First-principles data

r2SCAN gives Pb2SnSeTe2 (Imm2) (+1.6% biaxial strain in the (010) plane) a longest distance from Sn to its first shell of neighbours of 3.291 Å and a strain normal to the (010) plane of -0.226 %.
r2SCAN predicts that SnSi3CGe3 (Pmm2) has a longest distance from Sn to its first shell of neighbours of 2.571 Å.
PBEsol predicts that ZnB4Sn (Pmmm) (at 4 GPa) has a longest distance from Sn to its first shell of neighbours of 2.586 Å and a change in volume of -2.893 %.
rev-vdW-DF2 gives ordered Sn0.25Ge0.75S0.5Se0.5 (Pm) (-1.6% biaxial strain in the (001) plane) a longest distance from Sn to its first shell of neighbours of 2.753 Å and a strain normal to the (001) plane of 0.819 %.
PBEsol predicts that SnGe2Si3N8 (C2) (-1% biaxial strain in the (001) plane) has a longest distance from Sn to its first shell of neighbours of 1.985 Å and a strain normal to the (001) plane of 0.635 %.
rev-vdW-DF2 predicts that ordered Sn0.25Ge0.75Se0.5Te0.5 (Pm) (-0.5% biaxial strain in the (001) plane) has a longest distance from Sn to its first shell of neighbours of 2.829 Å and a strain normal to the (001) plane of 0.385 %.
PBE predicts that Cu3Sn (Pmmn) (at 9 GPa) has a longest distance from Sn to its first shell of neighbours of 2.729 Å and a change in volume of -6.801 %.